DFT results

## CdGeN2 (I-42d, No. 122)
DFT (r2SCAN) results
average Bader volume per Cd atom: 16.1 Å^3
average Bader volume per Ge atom: 8.8 Å^3
average Bader volume per N atom: 13.7 Å^3

## Zn2GaCr3Te8 (R-3m, No. 166)
r²SCAN+rVV10 results
maximum spin moment within an atomic sphere: 3.12 Bohr magnetons

## Pu2Cl5 (C2/c, No. 15)
r²SCAN+rVV10 results
effective DOS N_v (T = 300 K): 1.3e+21 per cm³
energy separation to the next valence band of the same spin: 0.00 eV

## Cu2O3 (Cmmm, No. 65)
DFT (r2SCAN) results
average interband dielectric loss factor ε″ over the 800–2500 nm band: 19